Simulation summary

r²SCAN gives hexagonal HfZrCSb (#186) an a-axis length of 3.442 Å, a lattice parameter c of 13.79 Å, a theoretical density of 9.470 g/cc and an average nearest-neighbor distance of 2.484 Å.
revM11 predicts that monoclinic SnSi$_{5}$ (#10) (keeping the GeSi$_{5}$ lattice) has a computed lowest direct band-gap energy E$_{dir}$ of 4.157 eV.
OFR2 gives trigonal HfZrS$_{3}$Te (#156) a D(E) averaged from about 0.2 eV below to about 0.2 eV above E$_{F}$ of 0.223 states/eV per atom.
PET-OMAD-S (machine-learned potential) predicts that 4H hexagonal Ag ((0001) plane strained biaxially by +1%) has a lowest zone-center optical phonon frequency (negative if imaginary) of 60.10 cm^-1.
r²SCAN predicts that cubic Rh$_{7}$Al (#225) has a theoretical density of 11.36 g/cc, an average nearest-neighbor distance of 2.683 Å, an a-axis length of 7.588 Å and an avg. NN distance at the Rh site (12 neighbors) of 2.683 Å.
HSE06+D3(BJ) predicts that AlTeAt (P-1) has a computed VBM–CBM gap of 1.87 eV.
PBEsol predicts that anatase (TiO$_{2}$) (+3% [100]/[001] shear strain) has an energy relative to the unstrained structure of 1.488 meV/atom and a stress in shear of 1.408 GPa.
PBEsol+DMFT gives tetragonal HfZrTi$_{2}$N$_{4}$ (#139) a computed VBM–CBM gap of 0.00 eV.
PBEsol gives tetragonal Sr$_{4}$ZnAu (#123) a volume of 36.7 A^3/atom.
r2SCAN+D4 gives Cu3CdZn2O6 (P3m1) a ΔH$_{f}$ of -0.98 eV atom⁻¹.
r²SCAN predicts that monoclinic LiBaBO$_{3}$ (#12) (remark: without LO-TO splitting) has a maximum zone-center phonon frequency (no LO-TO splitting) of 1222 cm^-1.
PBEsol+D3(BJ) predicts that orthorhombic In$_{5}$As$_{3}$SO$_{2}$ (#25) (remark: doubtful: it includes the strain energy of another functional's geometry) has an energy relative to the composition-weighted average of In$_{5}$As$_{3}$S$_{3}$ and In$_{5}$As$_{3}$O$_{3}$ in their Pmm2 forms of 20.58 meV/atom.
MACE-MPA-0 (machine-learned potential) predicts that tetragonal TiNbAu (#129) (+2.4% uniaxial deformation along [100]) (remark: without LO-TO splitting) has a maximum zone-center phonon frequency (no LO-TO splitting) of 224 cm^-1.
PBEsol gives trigonal AgTlGeF$_{6}$ (#149) (ε$_{biax}$ = -4.5% in the (0001) plane, all other strains zero) a computed lowest direct band-gap energy E$_{dir}$ of 2.769 eV.
HSE06 gives rhombohedral Al$_{2}$O$_{3}$ (#160) ((0001) plane strained biaxially by +1.5%) a computed VBM–CBM gap of 5.76 eV. In the lab, unstrained Al2O3 (hR10, R-3c) shows a band gap of 8.7 eV (ceramic, >99% purity).
PET-MAD-S 1.6 (machine-learned potential) gives monoclinic In$_{5}$GaAsPSb$_{4}$ (#8) a longitudinal sound velocity v$_{l}$ (polycrystalline) of 3.809 km s⁻¹, a transverse acoustic velocity v$_{T}$ in polycrystalline form of 2.069 km s⁻¹ and a Debye temperature from elastic wave velocities of 218.6 K.